Calculated properties

gaseous BF3(NCMe), name: (acetonitrile)trifluoroboron
functional: CCSD(T)//ωB97X-D3(BJ)
remark: not checked against measurements
ionisation energy (vertical): 13.83 eV
AIE (cation is a loosely bound fragment complex): 12.20 eV
electron affinity (adiabatic): 0.63 eV
anion VDE: 2.30 eV

a-SiO2 (1 OH per 6 Si, Si36O75H6 supercell), reaction Si-O + HCl → Si-Cl + H-O of one molecule with one Si-O bond, lowest found in a search over such bonds
functional: r²SCAN+rVV10
remark: barely checked against measurements; the glass is a bond-switching model; probably about 0.2 eV too low, to judge by coupled cluster on molecules; a higher saddle may lie on the way
energy of the transition state with respect to the separated reactants (free molecule and glass): 0.63 eV

breakdown of IrH(PF3)4 already adsorbed on Al/Ir-terminated IrAl(110) into IrH(PF3)3* and PF3*
functional: harmonic transition-state theory on RPBE//rev-vdW-DF2
remark: a lower path, on which other bonds change too, may exist; the reactant is unbound in this method, so this means little
log10 of the forward rate coefficient in s⁻¹ at 200 °C: -6.4
log10 of the forward rate coefficient in s⁻¹ at 300 °C: -3.3
log10 of the forward rate coefficient in s⁻¹ at 400 °C: -1.0

gas-phase reaction Al(NH2)2(NMe2) → Al(NH2)2 + NMe2
functional: CCSD(T)//PBE0-D3(BJ)
remark: not checked against measurements
enthalpy of bond dissociation at 298 K: 389.7 kJ/mol

bilayer heterojunction with a SnSe2 top layer and a polar CuInP2Se6 bottom layer, √3×√3 on 1×1 cells, rotated by 30°, the polar layer strained to fit, the polar layer's dipole towards SnSe2, which lies on its side with the Cu
functional: HSE06 on r²SCAN+rVV10 geometries
remark: not checked against measurements
VBM energy difference ΔE_VBM (SnSe2 minus polar layer): -0.280 eV
energy of the highest SnSe2 valence state with respect to the vacuum underneath the polar layer: -6.842 eV
conduction-band offset (CBO) of SnSe2 with respect to the polar layer: -0.389 eV
conduction-band minimum (CBM) energy of SnSe2, with the vacuum level below the polar layer set to zero: -5.307 eV

amorphous In-Ga-Zn oxide (In:Ga:Zn = 2:3:1), O atom (bonded to 2 In, 1 Ga and 1 Zn; 3.45 Å from the defect) at interstitial H (charge +1; as a hydroxyl; nearest metals Ga at 2.4 Å, Zn at 2.8 Å, In at 2.8 Å, In at 3.4 Å and In at 3.5 Å)
functional: LAK on r²SCAN geometries
remark: such values missed their lab check; a learned potential made the glass
oxygen-17 quadrupolar coupling C_Q: 3.09 MHz

clean (111) surface of iridium, C atom (in C8H13Pt; bonded to 3 C) of the adsorbed product of the step Pt(MeCp)Me3 → Pt(MeCp)Me2* + Me*, coverage 0.98 per nm²
functional: PBEsol ΔSCF on r²SCAN+rVV10 geometries
remark: not checked against measurements; the product may have lower forms
core-level C 1s binding-energy shift (relative to C bonded to 3 C and Pt in gaseous Pt(MeCp)Me3, after adding the adsorbate-free surface's work function): -1.39 eV

2H-MoS2, C–vacancy complex (CS–VS), 2H polytype, at the measured lattice, charge 0, atom: Mo with 1 C at 1.96 Å and 4 S at 2.38 Å, 2.0 Å from the defect
functional: HSE06 ΔSCF on r²SCAN geometries
remark: such values missed their lab check, which had only other elements
Mo 3d core-level shift (CLS) referenced to the ideal bulk crystal: -0.15 eV

niobium–technetium neutral-atom pair in isolation, lowest electronic state found, relative to the separate atoms
functional: scalar-relativistic MP2
remark: not checked against measurements
potential energy of interaction with the atoms 0.45 Å apart: 3561.4 eV
potential energy of interaction with the atoms 0.5 Å apart: 2561.6 eV
potential energy of interaction with the atoms 0.6 Å apart: 1440.4 eV
potential energy of interaction with the atoms 0.7 Å apart: 859.5 eV
potential energy of interaction with the atoms 0.8 Å apart: 513.7 eV
potential energy of interaction with the atoms 0.9 Å apart: 300.5 eV

amorphous AlN, one Ar atom, at one cell's bottleneck, in a ring of 6 Al and 6 N atoms, centred 1.91 Å from the nearest atom of the undisturbed glass, closest contact Ar to Al 2.25 Å
functional: rev-vdW-DF2 on r²SCAN+rVV10 geometries
remark: not checked against measurements; a learned potential made the glass; bonds of the glass change; a lower path may be missing; counted from a lower form of the glass
diffusion barrier (highest point on the lowest-barrier path through the glass, relative to the lowest-energy site): 4.51 eV

the reaction Al(CH3CH(CH2)CH3)(CH3)* → Al(CH3CH(CH2)CH3)* + CH3* on Al-terminated Al3Ta(110)
functional: harmonic transition-state theory on optB88-vdW//rev-vdW-DF2
remark: the same calculation in rev-vdW-DF2 missed its lab check on barriers; no saddle, as the path falls straight to the products
log10 of the forward rate coefficient in s⁻¹ at 200 °C: 11.2
log10 of the forward rate coefficient in s⁻¹ at 300 °C: 11.5
log10 of the forward rate coefficient in s⁻¹ at 400 °C: 11.7
base-10 logarithm of the per-site reverse rate constant in s⁻¹ at 300 °C and unit coverages: 12.2

polar orthorhombic (space group No. 29) ZrO2 with Ge on 3.12% of cation sites and uncompensated V_O on 3.12% of the O sublattice, stress-free, one quasi-random Zr31GeO62 cell, uniform polarization reversal with the polar and spacer layers swapping roles
functional: r²SCAN+rVV10
remark: not checked against measurements
ΔEsw (switching barrier): 33.8 meV per formula unit
total energy change on polarization reversal with the dopant configuration frozen: 10.5 meV per formula unit
Psp (half the switching charge along c): 51.6 μC/cm2